First-principles data

- Lu2SiO5 in P21/c, Mg on Lu's site, site 4e at 0.03 0.12 0.23, in the growth that favours it most: r2SCAN with HSE06 band edges (remark: further charges may be stable) defect formation energy ΔH_D,q (q = +1, E_F = E_V) 2.04 eV, defect formation energy ΔH_D,q (q = 0, E_F = E_V) 1.94 eV, defect formation energy ΔH_D,q (q = -1, E_F = E_V) 2.91 eV
- MgHg2Se3 in Imm2, magnesium vacancy, in the growth that favours it most: r2SCAN+rVV10 with HSE06 band edges (remark: further charges may be stable) defect formation energy ΔH_D,q (q = +4, E_F = E_V) 0.35 eV, defect formation energy ΔH_D,q (q = +3, E_F = E_V) 0.82 eV, defect formation energy ΔH_D,q (q = +2, E_F = E_V) 0.63 eV, defect formation energy ΔH_D,q (q = +1, E_F = E_V) 1.53 eV, defect formation energy ΔH_D,q (q = 0, E_F = E_V) 1.52 eV, defect formation energy ΔH_D,q (q = -2, E_F = E_V) 2.50 eV